Q: What does r2SCAN give for a Be dopant on an Al site in AlSb (charge state -1)?
A: The nearest-neighbor Be–Sb distance (4 Sb atoms) is 2.50 Å and the harmonic beryllium–antimony stretch constant for the 4 closest antimony atoms is 3.3 eV/Å².